- HfGe$_2$Si$_3$N$_8$ (C2), (001)-plane biaxial strain: -3%, cell clamped out of plane: PBEsol electron effective mass 0.51 m0
- Mg$_2$ZnO$_3$ (P-3m1), biaxial ε$_∥$ = +2.4%, (0001) plane: LDA electron effective mass 0.31 m0
- TaNbO$_5$ (P2$_1$/m), under 8 GPa pressure: PBE electron effective mass 0.54 m0
- KGaSe$_2$ (I-42d): PBE electron effective mass 0.30 m0
- NaNbO3 (R3c): PBE electron effective mass 1.07 m0
- Zn$_2$SiO$_4$ phase II: PBE electron effective mass 0.32 m0
- Sn$_5$Ge$_3$O$_8$ (Imm2), (001)-plane biaxial strain: +2.25%, cell clamped out of plane: rVV10 electron effective mass 0.33 m0
- SrZrO$_3$ (Cm): GLLB-SC electron effective mass 1.08 m0
- ZnTe (P6$_3$mc), uniaxial [11-20] strain of +1.5%, laterally clamped: PBE electron effective mass 0.09 m0 [experiment: unstrained ZnTe (F-43m): electron mass 0.12 m_e (average weighted mass)]
- CsCdClI$_2$ (Pmmm): LDA (remark: doubtful) electron effective mass 0.23 m0
- Li$_2$Be$_2$CS (P4mm): PBE+D3(BJ) electron effective mass 0.77 m0
- GaSBr (Pmmn): vdW-DF-C09 (remark: doubtful) electron effective mass 0.62 m0
- Cs$_4$BiTaCl$_{12}$ (R-3m), (0001)-plane biaxial strain: +1%, cell clamped out of plane: r2SCAN+D3(BJ)-ATM (remark: doubtful: the result may have an error that comes from the set-up or the analysis) electron effective mass 4.19 m0
- Ge$_2$SiN$_4$ (Cc), [010], [001] shear strain component = +3.38%: optB88-vdW electron effective mass 0.31 m0
- SiGe$_5$N$_8$ (Pm): PBEsol electron effective mass 0.29 m0
- Pb2LaNbO6 (C2/m): AM05 electron effective mass 0.35 m0
- MgCd$_3$Zn$_4$O$_8$ (Pm): PBEsol (remark: doubtful: the gap is so narrow that the bands may be inverted) electron effective mass 0.10 m0
- Mg$_6$S$_3$SeTe$_2$ (Pmm2): PBEsol electron effective mass 0.23 m0
- chalcopyrite ZnGeP2 (I-42d), +1.5% uniaxial strain along [001]: r2SCAN+D3(BJ) electron effective mass 0.35 m0
- Li$_6$O$_2$ClBr (P4/mmm), biaxial ε$_∥$ = -2%, (001) plane: r2SCAN electron effective mass 0.44 m0
- SnSiO$_4$ (F-43m), under 5 GPa pressure: PBE electron effective mass 0.50 m0
- In$_4$HfZrSi$_2$O$_{14}$ (Cm): PBE electron effective mass 0.43 m0
- CdIn$_2$S$_4$ (Fd-3m): WC electron effective mass 0.09 m0 [experiment: electron mass 0.18 m_e]
- SnSb$_2$O$_6$ (R3), uniaxial [11-20] strain of +1.5%, laterally clamped: LDA electron effective mass 1.42 m0